gas-phase reaction B(iPr)Cl2 → BCl2 + iPr / PBE0-D3(BJ) / R(B-C_LG) in the reactant, LG = leaving group: 1.562 Å / cumulative Wiberg-Mayer bond order of the leaving ligand to the remaining fragment: 0.98 / relaxed force constant of the cleaved bond, before cleavage: 370 N/m / Q_Bader(L), L = leaving ligand, reactant geometry: -0.59 e / electronic dissociation energy to unrelaxed fragments: 457 kJ mol⁻¹